With r2SCAN+rVV10, we obtain for the band of the O-H stretch of weakly hydrogen-bonded OH bonded to Si (the higher in wavenumber of 2 such; 3 modes per cell) at the reacting site before the step O-H* + HfCp2Cl2 → O-Hf(C5H5)2Cl* + HCl on hydroxylated (101) face of α-cristobalite SiO₂ with 4.9 OH nm⁻² present as single silanols (in-plane cell area of 1.6 nm²) a bond length averaged over the stretching bonds of 0.964 angstrom, a Cartesian force constant of the bonded pair projected onto the bond axis of 48.9 eV/Å² and a hydrogen-bonding distance r(H···O) of 2.55 angstrom.